Simulation summary

r2SCAN+SOC run on Nb8Ru (space group I4/mmm), (101) surface, 6.1 Å film finished: work function φ = 3.62 eV
DFT (LDA) run on MgSc₄PdCu₂ (112̄0) surface (space group No. 166), 7.0 Å thick film finished: work function φ = 3.15 eV
DFT (LDA) run on MoNi₂Zn (110) surface (space group No. 123), 5.6 Å thick film finished: work function φ = 4.83 eV
WC run on In2Se, (001) film, about 9 Å thick, with Tl for the outermost In finished: work function φ = 3.17 eV
DFT (r2SCAN) run on LaYAgZn (space group P4mm), (110) surface, 5.1 Å film finished: work function φ = 2.97 eV
r2SCAN+SOC run on Y₅SiSe₄ (100) surface (space group No. 87), 18.1 Å thick film finished: work function φ = 2.55 eV
DFT-PBEsol run on Ce₂Pd₂Cd, (100) thin film, around 12 Å in thickness finished: work function φ = 2.89 eV
mBEEF run on La₂RuPd (110) surface (space group No. 225), 7.5 Å thick film finished: work function φ = 3.16 eV